Simulation summary

compound; symmetry; case; method; remark; result
corundum-type V2O3; R-3c, No. 167; Pt substituting for vanadium, 1 in every 16 substituted; DFT (PBEsol); -; "DOS within ~0.4 eV of E_F 0.581 states/eV per atom; spin polarization P close to the Fermi level 16.28 %; total spin magnetic moment of the cell 14.36 μ_B; largest on-site spin moment 1.064 μ_B"
CaCrO3; Pnma; (001) surface, 10.5 Å film; HSE06 hybrid DFT; not the ground state; magnetic moment 0.40 μB/atom
LaPd2Au; Pmma; -; DFT (PBEsol); -; volume 19.9 Å³ per atom
TaFeSi; Pnma, No. 62; W substituting for Ta, 1 in every 8 substituted; r²SCAN+SOC; doubtful: it includes the strain energy of another functional's geometry; energy of substitution 0.94 eV